Q: What does DFT (LDA) give for InV₄C₂Sb [P6̄m2]?
A: The E_form is -0.4 eV/atom.

Task: estimate the DFT-PBEsol result for the indium lead sulfide In₄PbS₃ [I4/mmm].
Answer: E_form -0.3 eV/atom

Task: estimate the DFT-PBEsol result for NbNi [P21/m].
Answer: E_form -0.2 eV/atom
Measurements on NbNi (phase not stated) find a formation enthalpy of -45.2 kJ/mol.

Q: What does PET-OMat-S (machine-learned potential) give for Cs3RbI4 [Cmmm]?
A: The E_form is -1.7 eV/atom.